Simulation summary

- SnC (tin carbide) (P3m1): DFT (PBEsol) density 6.660 g/cm³, mean distance to the nearest neighbour 1.972 Å, lattice constant a 3.540 Å, lattice constant c 9.010 Å, mean distance from the Sn site to its first shell of neighbours 2.198 Å
- Ir2CoAl3 (C2/m), +2.4% axial strain along [010] at fixed cross-section: DFT (PBEsol) (remark: doubtful) density of states within about 0.4 eV of the Fermi level 0.347 states/eV per atom, spin polarisation near the Fermi level 11.75 %
- ordered InSe0.5S0.5, two-dimensional structure: DFT (r2SCAN) energy of formation -0.69 eV per atom
- Ta2Nb2VN5 (Imm2): DFT (PBEsol) density of states within about 0.2 eV of the Fermi level 0.431 states/eV per atom
- Na9Ga4 (Cmcm), at 3 GPa: rSCAN (remark: doubtful) density of states within about 0.4 eV of the Fermi level 0.351 states/eV per atom
- ordered GeS0.25Se0.75 (Imma): DFT (LDA) lowest optical phonon at the zone centre (negative if imaginary) -108.5 cm⁻¹
- ordered Mg0.5Zn0.5O (P3m1), (0001) in-plane biaxial strain of +2%, no out-of-plane cell relaxation: DFT (PBE) (remark: without LO-TO splitting) top optical phonon 492 cm⁻¹
- protoenstatite (magnesium metasilicate), biaxial ε∥ = -4.5%, (010) plane: DFT (LDA) hole mass (harmonic mean over directions) 2.362 m_e, energy relative to the unstrained cell 33.15 meV/atom, mean in-plane stress, positive in tension -11.36 GPa